| compound | system | method | remark | transition level above valence band of 4H-SiC (+2/+1) [eV] | transition level above valence band of 4H-SiC (+1/0) [eV] |
|---|---|---|---|---|---|
| P on C's site with added H near the interface of SiO2 on the polar faces of 4H-SiC | 3.8 Å into the 4H-SiC from interface 1, the Si face, (0001), of 4H-SiC against SiO2 | DFT-r2SCAN | one site in one model; a metastable level in HSE06; the passivant doesn't stay bonded at the defect; the same calculation in HSE06 missed its lab check | 1.48 | 0.46 |